First-principles data

[r²SCAN] GeGa2O4 (Ama2), Cd substituting for Ga, 1 in 12: ΔE_sub = 2.71 eV